First-principles data

| Compound | Space group | Method | b-axis plasma energy ħω_p [eV] |
|---|---|---|---|
| Na7CN2 | C2/m | DFT-r2SCAN | 4.72 |